DFT results

We ran rev-vdW-DF2//r²SCAN+rVV10 on the reaction NH2* + H2O2 → OOH* + NH3 (surface group's replacement) on amorphous Si2N2O with 1.7 NH2, 3.4 OH and 3.4 NH per nm² (1.18 nm² cell) (remark: not checked against measurements; its edge-sharing tetrahedra may be unusually reactive; one patch of a glass that a learned potential made) and found that its surface reaction barrier from the adsorbed reactant, E$_{act}$ is 0.67 eV, its ΔE$_{TS}$ with reactants at infinite separation as reference is -0.04 eV and its activation energy of the reverse reaction starting from an intermediate is 0.98 eV.

We ran rev-vdW-DF2 on the reaction Ti(CH3NCH2)* → Ti* + CH3NCH2* on Si-terminated C54-TiSi2(111) (remark: this method missed its lab check; the saddle has no imaginary mode on a rigid slab; an earlier saddle may be higher) and found that its activation barrier relative to the adsorbed reactant is 0.89 eV.

When an H atom (neighbours Ga at 1.66 Å (which has 4 O), Zn at 1.84 Å (4 O); nearest O at 2.49 and 2.62 Å) at an O vacancy holding one H (charge -1; as H on metal; the missing O was bonded to 1 In, 1 Ga and 2 Zn; nearest metals Zn at 1.7 Å, Ga at 2.0 Å, Zn at 2.3 Å, In at 2.5 Å and Zn at 3.2 Å) in amorphous InGaZnO$_{4}$ with a low mass density of 4.75 g cm⁻³ is calculated with DFT-r2SCAN (remark: such values missed their lab check, which had only other elements; a learned potential made the glass; it may ionize in a larger cell; metals trap two of the electrons, and in HSE06 such forms are almost never as stable as charge +1), the ²H NMR quadrupolar coupling parameter C_Q is 0.068 MHz and the EFG tensor asymmetry is 0.08.

We ran DFT-PBEsol on wurtzite ZnO with 25% Cd on the cation sublattice ((0001) film at +1% biaxial strain, one quasi-random Zn36Cd12O48 cell) (remark: the same calculation in r2SCAN+rVV10 missed its lab check; the gap is narrow, which makes responses unsure) and found that its optical dielectric constant normal to the c-axis is 6.78 and its ion-clamped dielectric constant parallel to c is 6.47.